First-principles data

orthorhombic AlVS4 [I222]
functional: r2SCAN+rVV10
ρ_calc: 2.34 g/cm^3
energy above the convex hull of competing phases: 171 meV per atom
atomisation energy per atom: 4.39 eV atom⁻¹

monoclinic V3B8 [C2/m]
functional: r²SCAN
ρ_calc: 4.66 g/cm^3
energy above the convex hull of competing phases: 42 meV per atom
atomisation energy per atom: 6.37 eV atom⁻¹
electronic density of states at the Fermi level N(EF): 0.25 per eV per atom